Calculated properties

We ran RPBE//rev-vdW-DF2 on RuO4* dissociation to RuO3* + O* on CH3/Ru(0001) with 5.9 CH3 species/nm² (slab area 1.02 × 10⁻¹⁴ cm² per cell) (remark: any barrier to entering the layer is left out; the top lies below the separated reactants or products) and found that its E_a,app (from the gas-phase reactant) is -1.56 eV.
We ran optB88-vdW//rev-vdW-DF2 on the reaction NH3* → NH2* + H* on Mo(110) precovered with 6.2 I per nm² (1.12 nm² cell) (remark: the same calculation in rev-vdW-DF2 missed its lab check on clean surfaces' barriers; any barrier to entering the layer is left out) and found that its E_a,app (from the gas-phase reactant) is 0.16 eV.